Calculated properties

formula; space group; case; theory; result
Na2Zn(CO3)2; #148; -; r²SCAN; "ratio of maximum to minimum directional lattice thermal conductivity at 300 K from the Boltzmann transport equation with the r2SCAN functional 1.14; worst-direction phonon thermal conductivity kph at 300 K (Boltzmann transport, r2SCAN) 2.40 W m⁻¹ K⁻¹; r2SCAN BTE mode-averaged phonon linewidth normalized by frequency at 300 K 4.5 %; max. principal κL (300 K, BTE, r2SCAN) 2.72 W m⁻¹ K⁻¹; mean free path above which phonons carry half of the heat at 300 K (Boltzmann transport, r²SCAN) 7.8 nm; κL (avg., isotopically pure, 300 K, r2SCAN-BTE) 2.63 W m⁻¹ K⁻¹"
NbRuSb half-Heusler; -; -; r²SCAN; "ratio of maximum to minimum directional lattice thermal conductivity at 300 K from the Boltzmann transport equation with the r2SCAN functional 1.00; worst-direction phonon thermal conductivity kph at 300 K (Boltzmann transport, r2SCAN) 23.43 W m⁻¹ K⁻¹; r2SCAN BTE mode-averaged phonon linewidth normalized by frequency at 300 K 0.3 %; max. principal κL (300 K, BTE, r2SCAN) 23.43 W m⁻¹ K⁻¹; mean free path above which phonons carry half of the heat at 300 K (Boltzmann transport, r²SCAN) 68.1 nm; κL (avg., isotopically pure, 300 K, r2SCAN-BTE) 24.27 W m⁻¹ K⁻¹"
CsGaCr2O8; C2/m; temperature: 300; r²SCAN; "ratio of maximum to minimum directional lattice thermal conductivity at 300 K from the Boltzmann transport equation with the r2SCAN functional 2.77; r2SCAN coherence fraction κC/(κP + κC) at 300 K 18 %; 4-phonon to total scattering rate ratio for heat-carrying modes (phonon BTE, r2SCAN, 300 K) 22 %"
In7GeIrO8; #216; -; r²SCAN; "ratio of maximum to minimum directional lattice thermal conductivity at 300 K from the Boltzmann transport equation with the r2SCAN functional 1.00; worst-direction phonon thermal conductivity kph at 300 K (Boltzmann transport, r2SCAN) 5.56 W m⁻¹ K⁻¹; mean phonon Γ/ω (r2SCAN, 300 K) 3.5 %; max. principal κL (300 K, BTE, r2SCAN) 5.56 W m⁻¹ K⁻¹; mean free path above which phonons carry half of the heat at 300 K (Boltzmann transport, r²SCAN) 73.2 nm; κL (avg., isotopically pure, 300 K, r2SCAN-BTE) 5.56 W m⁻¹ K⁻¹"
Na5YW4O16; #88; temperature: 300; Boltzmann equation in r²SCAN; "ratio of maximum to minimum directional lattice thermal conductivity at 300 K from the Boltzmann transport equation with the r2SCAN functional 1.18; mean phonon Γ/ω (r2SCAN, 300 K) 4.2 %; r2SCAN coherence fraction κC/(κP + κC) at 300 K 47 %"
TaBO4; #141; temperature: 300, grain: 20; r²SCAN; "ratio of maximum to minimum directional lattice thermal conductivity at 300 K from the Boltzmann transport equation with the r2SCAN functional 1.21; coherence fraction κC/(κP + κC) at 300 K from r2SCAN BTE calculations 1 %; 4-phonon to total scattering rate ratio for heat-carrying modes (phonon BTE, r2SCAN, 300 K) 2 %"
Rh2UO6; #162; temperature: 300; r²SCAN; "ratio of maximum to minimum directional lattice thermal conductivity at 300 K from the Boltzmann transport equation with the r2SCAN functional 1.08; coherence fraction κC/(κP + κC) at 300 K from r2SCAN BTE calculations 1 %; 4-phonon to total scattering rate ratio for heat-carrying modes (phonon BTE, r2SCAN, 300 K) 2 %"